r2SCAN predicts that cubic Sr2ScRhO6 (space group Fm-3m, no. 225) has a log-log slope of magnetic moment versus volume of 0.09 and a bulk modulus (K) of 165 GPa. r2SCAN gives Mn2FeZnN (space group P4/mmm) a log-log slope of magnetic moment versus volume of 0.70 and a bulk modulus (K) of 142 GPa. r2SCAN predicts that tetragonal Sc2Rh4Pd2B (space group I4/mmm, no. 139) has a log-log slope of magnetic moment versus volume of 7.71 and a bulk modulus (K) of 192 GPa. r2SCAN predicts that orthorhombic La2Mg4CoCu (space group Amm2, no. 38) has a log-log slope of magnetic moment versus volume of 3.85 and a bulk modulus (K) of 46.2 GPa. r2SCAN predicts that orthorhombic TaCoNiRh (space group Pmmm, no. 47) has a log-log slope of magnetic moment versus volume of 1.86 and a bulk modulus (K) of 251 GPa. r2SCAN+rVV10 predicts that rhombohedral Ba2Cu2Al (space group R-3m, no. 166) has a log-log slope of magnetic moment versus volume of -0.25 and a bulk modulus (K) of 21.2 GPa. r2SCAN predicts that Na(O2)4 (space group R-3m) has a log-log slope of magnetic moment versus volume of 0.14 and a bulk modulus (K) of 13.6 GPa. r2SCAN predicts that Pd2NiGa (space group Fmmm) has a log-log slope of magnetic moment versus volume of 2.92 and a bulk modulus (K) of 176 GPa.